DFT results

We ran DFT (PBEsol) on InAlCd4Sr2Si2 (C2, #5) (at a pressure of 1.5 GPa) and found that its lowest zone-centre optic mode frequency (negative when imaginary) is 49.93 1/cm. When Ru2YSrSi2 (P4mm, #99) is calculated with PET-OMat-S (machine-learned potential), the lowest zone-centre optic mode frequency (negative when imaginary) is 105.2 1/cm. When GeBi2Se4 (R-3m, #166) (at a pressure of 1.5 GPa) is calculated with rVV10, the lowest zone-centre optic mode frequency (negative when imaginary) is 34.07 1/cm. We ran HSE06 hybrid DFT on K2GaInO4 (P2/m) and found that its lowest zone-centre optic mode frequency (negative when imaginary) is 106.1 1/cm.